Calculated properties

AlO2H (space group Cmc2_1) / r²SCAN+rVV10 and r²SCAN / highest electromechanical coupling k² in the thickness-shear mode 13.4 % / maximum e31,f 0.82 C/m² / maximum harvesting FOM (e31,f)²/(ε_0ε_r) 9.7 GPa
Al2Te2Se (space group Imm2) / r²SCAN+rVV10 and r²SCAN / highest electromechanical coupling k² in the thickness-shear mode 3.3 % / maximum e31,f 0.17 C/m² / maximum harvesting FOM (e31,f)²/(ε_0ε_r) 0.37 GPa
In2ScBiO6 (space group R3) / r²SCAN / highest electromechanical coupling k² in the thickness-shear mode 2.2 % / maximum e31,f 1.18 C/m² / maximum harvesting FOM (e31,f)²/(ε_0ε_r) 6.6 GPa
Cd3SeS2 (space group Fdd2) / r²SCAN+rVV10 and r²SCAN / highest electromechanical coupling k² in the thickness-shear mode 4.4 % / maximum e31,f 0.34 C/m² / maximum harvesting FOM (e31,f)²/(ε_0ε_r) 1.4 GPa
Mg2ZnMoO6 (space group R3) / r²SCAN / highest electromechanical coupling k² in the thickness-shear mode 15.2 % / maximum e31,f 1.36 C/m² / maximum harvesting FOM (e31,f)²/(ε_0ε_r) 11.5 GPa
BiNiTaO6 (space group P42nm) / r²SCAN+U and HSE06 / highest electromechanical coupling k² in the thickness-shear mode 3.7 % / maximum e31,f 0.96 C/m² / maximum harvesting FOM (e31,f)²/(ε_0ε_r) 4.5 GPa
GaBe2CuS4 (space group I-42m) / r²SCAN / highest electromechanical coupling k² in the thickness-shear mode 0.4 % / maximum e31,f 0.14 C/m² / maximum harvesting FOM (e31,f)²/(ε_0ε_r) 0.3 GPa
AlYSr2Te5 (space group Cmc2_1) / r²SCAN+rVV10 and r²SCAN / highest electromechanical coupling k² in the thickness-shear mode 0.8 % / maximum e31,f 0.27 C/m² / maximum harvesting FOM (e31,f)²/(ε_0ε_r) 0.55 GPa
Mo2ZnO7 (space group P2_1) / r²SCAN / highest electromechanical coupling k² in the thickness-shear mode 2.0 % / maximum e31,f 0.35 C/m² / maximum harvesting FOM (e31,f)²/(ε_0ε_r) 1.9 GPa
CAs2O5 (space group P1) / r²SCAN+rVV10 and r²SCAN / highest electromechanical coupling k² in the thickness-shear mode 24.5 % / maximum e31,f 0.43 C/m² / maximum harvesting FOM (e31,f)²/(ε_0ε_r) 2.4 GPa
ZnSrO2 (space group Pna2_1) / r²SCAN / highest electromechanical coupling k² in the thickness-shear mode 44.7 % / maximum e31,f 1.94 C/m² / maximum harvesting FOM (e31,f)²/(ε_0ε_r) 34.7 GPa
wurtz-stannite MgCu2SiS4 / r²SCAN / highest electromechanical coupling k² in the thickness-shear mode 1.8 % / maximum e31,f 0.33 C/m² / maximum harvesting FOM (e31,f)²/(ε_0ε_r) 1.5 GPa
NbCaO2N (space group Pmc2_1) / r²SCAN / highest electromechanical coupling k² in the thickness-shear mode 26.8 % / maximum e31,f 2.20 C/m² / maximum harvesting FOM (e31,f)²/(ε_0ε_r) 12.5 GPa
YKP4O12 (space group P2_1) / r²SCAN / highest electromechanical coupling k² in the thickness-shear mode 2.4 % / maximum e31,f 0.40 C/m² / maximum harvesting FOM (e31,f)²/(ε_0ε_r) 2.4 GPa
Ag2SrSiSe4 (space group I222) / r²SCAN+rVV10 and r²SCAN / highest electromechanical coupling k² in the thickness-shear mode 0.1 % / maximum e31,f 0.10 C/m² / maximum harvesting FOM (e31,f)²/(ε_0ε_r) 0.08 GPa
Ga4NiMgO8 (space group R3m) / r²SCAN+U and HSE06 / highest electromechanical coupling k² in the thickness-shear mode 0.9 % / maximum e31,f 0.32 C/m² / maximum harvesting FOM (e31,f)²/(ε_0ε_r) 1.1 GPa
RuSeS (space group Pmn21) / r²SCAN / highest electromechanical coupling k² in the thickness-shear mode 0.0 % / maximum e31,f 0.12 C/m² / maximum harvesting FOM (e31,f)²/(ε_0ε_r) 0.08 GPa
γ-LiBO2 / r²SCAN / highest electromechanical coupling k² in the thickness-shear mode 4.1 % / maximum e31,f 1.22 C/m² / maximum harvesting FOM (e31,f)²/(ε_0ε_r) 17.0 GPa
SrO3 (space group Aea2) / r²SCAN / highest electromechanical coupling k² in the thickness-shear mode 19.6 % / maximum e31,f 0.95 C/m² / maximum harvesting FOM (e31,f)²/(ε_0ε_r) 15.0 GPa
InFe2BiO6 (space group R3) / r²SCAN+U and HSE06 / highest electromechanical coupling k² in the thickness-shear mode 2.4 % / maximum e31,f 0.31 C/m² / maximum harvesting FOM (e31,f)²/(ε_0ε_r) 0.37 GPa
In2CuAgS4 (space group I-42m) / r²SCAN / highest electromechanical coupling k² in the thickness-shear mode 2.7 % / maximum e31,f 0.31 C/m² / maximum harvesting FOM (e31,f)²/(ε_0ε_r) 0.9 GPa
KMnCO3F (space group P-6c2) / r²SCAN+U and HSE06 / highest electromechanical coupling k² in the thickness-shear mode 1.8 % / maximum e31,f 0.23 C/m² / maximum harvesting FOM (e31,f)²/(ε_0ε_r) 0.82 GPa
chalcopyrite AlAgSe2 (space group I-42d) / r²SCAN / highest electromechanical coupling k² in the thickness-shear mode 4.6 % / maximum e31,f 0.30 C/m² / maximum harvesting FOM (e31,f)²/(ε_0ε_r) 1.2 GPa
CdSiN2 (space group Pna2_1) / r²SCAN / highest electromechanical coupling k² in the thickness-shear mode 3.6 % / maximum e31,f 0.85 C/m² / maximum harvesting FOM (e31,f)²/(ε_0ε_r) 7.1 GPa